{"compound": "NbMoN2", "space_group": "P63/mmc", "system": "(11-20) surface, 7.2 Å film", "method": "DFT (PBE)", "surface energy [J/m2]": 2.50}
{"compound": "monoclinic WTeSe", "space_group": "Pm", "system": "freestanding sheet, 1L", "method": "DFT-LDA", "remark": "doubtful: it includes the strain energy of another functional's geometry", "ΔH_f [eV/atom]": -0.26}